DFT results

At the GGA-PBEsol level, GeSiC2 (space group P3m1) (+1% biaxial strain in the (0001) plane) shows a lowest ω_opt(Γ) (< 0 if imaginary) of 132.5 1/cm and an average ε∞ of 7.641. At the GGA-PBEsol level, InLuLi2O4 (space group I-4m2, tetragonal) (remark: doubtful) shows a calculated lowest direct band-gap energy E_dir of 2.515 eV.